First-principles data

[r2SCAN] LaIr3Si2 (space group P6/mmm), 193Ir Mössbauer spectrum: isomer shift against Ir metal (Ir) = -0.09 mm/s
[r2SCAN] CaIrZn4 (space group Pmma), Mössbauer hyperfine parameters of 193Ir: isomer shift against Ir metal (Ir) = 0.55 mm/s
[r2SCAN] Zr2IrZn16 (space group R3m), Mössbauer hyperfine parameters of 193Ir: isomer shift against Ir metal (Ir) = -0.65 mm/s
[r2SCAN] Co3Ni12Ir (space group P4/mmm), 193Ir Mössbauer spectrum: isomer shift against Ir metal (Ir) = 0.67 mm/s